{"formula": "Cr3SrSi", "sg": "P21/m, no. 11", "xc": "DFT (r2SCAN)", "ρ [g/cm3]": 4.67, "energy above the lowest-energy combination of other phases [meV atom⁻¹]": 75, "cohesive energy per atom [eV/atom]": 3.53, "electronic density of states at the Fermi level N(EF) [per eV per atom]": 0.18}
{"formula": "Ni2BaO3", "sg": "I41/amd, no. 141", "xc": "r2SCAN+U", "ρ [g/cm3]": 6.25, "energy above the lowest-energy combination of other phases [meV atom⁻¹]": 148}
{"formula": "Y2Ba2S5", "sg": "Pnma, no. 62", "xc": "DFT (r2SCAN)", "ρ [g/cm3]": 3.69, "energy above the lowest-energy combination of other phases [meV atom⁻¹]": 114, "cohesive energy per atom [eV/atom]": 5.37}
{"formula": "Al3ScO6", "sg": "R3, no. 146", "xc": "DFT (r2SCAN)", "ρ [g/cm3]": 4.00, "energy above the lowest-energy combination of other phases [meV atom⁻¹]": 56, "cohesive energy per atom [eV/atom]": 6.57}
{"formula": "aluminum (Al)", "sg": "Fd-3m, no. 227", "xc": "DFT (r2SCAN)", "ρ [g/cm3]": 1.64, "cohesive energy per atom [eV/atom]": 2.78, "electronic density of states at the Fermi level N(EF) [per eV per atom]": 0.747, "experiment": "Al (Fm-3m): density 2.7 g/cm³ (cast), cohesive energy 326 kJ/mol (heat of sublimation)"}
{"formula": "Ti4SiAs3", "sg": "P-6m2, no. 187", "xc": "DFT (r2SCAN)", "ρ [g/cm3]": 5.36, "energy above the lowest-energy combination of other phases [meV atom⁻¹]": 94, "cohesive energy per atom [eV/atom]": 4.90, "electronic density of states at the Fermi level N(EF) [per eV per atom]": 0.56}
{"formula": "BeSb2", "sg": "I41/amd, no. 141", "xc": "r2SCAN+rVV10", "ρ [g/cm3]": 5.42, "cohesive energy per atom [eV/atom]": 3.15, "electronic density of states at the Fermi level N(EF) [per eV per atom]": 0.028}
{"formula": "CrCoIrPdPtZn3", "sg": "P4mm", "xc": "DFT (r2SCAN)", "ρ [g/cm3]": 12.50, "energy above the lowest-energy combination of other phases [meV atom⁻¹]": 60, "cohesive energy per atom [eV/atom]": 4.03, "electronic density of states at the Fermi level N(EF) [per eV per atom]": 0.30}